{"formula": "Fe2CdSrBa2O6", "sg": "#12", "xc": "GGA-PBE", "formation energy [eV/atom]": -1.84}
{"formula": "gallium(III) antimonide-I", "xc": "PBE+rVV10L", "remark": "doubtful: it includes the strain energy of another functional's geometry", "formation energy [eV/atom]": -0.12, "lab value": "formation enthalpy -41.8 kJ/mol (298 K)"}
{"formula": "VNbAg2K4S8", "sg": "#22", "xc": "GGA-PBE", "formation energy [eV/atom]": -0.99}
{"formula": "MoTi", "sg": "#65", "xc": "SCAN", "remark": "doubtful: it includes the strain energy of another functional's geometry", "formation energy [eV/atom]": -0.06}